First-principles data

crystal & system & method & remark & result \\
\hline
bare TiN(100) surface & reaction [C6H13S]* + Mo(CO)6 → [C6H13S]Mo(CO)5* + CO at a full inhibitor layer of hexanethiol (bound by HexSH → C6H13S* + ½ H2; 5.6 per nm²), 1.78 nm² cell & r²SCAN+rVV10 & not checked against measurements; from a constrained structure, not a true saddle; its electronic state is in doubt & E$_{a}$ from the adsorbed state 5.87 eV \\
amorphous HfO$_{2}$ with 6.7 OH/nm², functionalized by O-H* + WF$_{6}$ → O-WF$_{5}$* + HF & reaction WF5* + H2 → WHF4* + HF, 1.19 nm² cell & optB88-vdW//r²SCAN+rVV10 & not checked against measurements; one patch of a glass that a learned potential made; the precursor's own reaction is doubtful & E$_{a}$ from the adsorbed state 1.72 eV; transition-state energy relative to the separated reactants 1.58 eV; reaction energy with the products still adsorbed, referenced to the separated reactants 0.55 eV; overall energy change of reaction from isolated reactants to isolated products 0.93 eV; gaseous product desorption energy 0.39 eV \\
β-Si3N4(0001) with 6.0 OH and 6.0 NH per nm², carrying the product of Ru(chd)(CO)3 → Ru(chd)(CO)2* + CO & reaction Ru(chd)(CO)2* + H2 → Ru(chd)(CO)2(H2) (which leaves the surface), 1.50 nm² cell & r²SCAN+rVV10 & not checked against measurements; the reference surface relaxed to a lower form; the slab has a lower form & E$_{a}$ from the adsorbed state 0.42 eV; transition-state energy relative to the separated reactants 0.34 eV; reaction energy with the products still adsorbed, referenced to the separated reactants -0.27 eV; overall energy change of reaction from isolated reactants to isolated products 0.34 eV; gaseous product desorption energy 0.61 eV \\
methylated a-SiO$_{2}$ (SiOCH model) with 2.8 Si-CH$_{3}$ and 1.4 OH per nm² & reaction O-H* + CCTBA → O-Co2(CO)6(C6H10·H)* (CCTBA = dicobalt hexacarbonyl tert-butylacetylene), 1.45 nm² cell & HSE06-D3(BJ)//r²SCAN+rVV10 & r2SCAN+rVV10 missed its lab check on barriers; a lower path may exist; one patch of a glass that a learned potential made; the slab may have a lower form & E$_{a}$ from the adsorbed state 2.24 eV; transition-state energy relative to the separated reactants 1.39 eV \\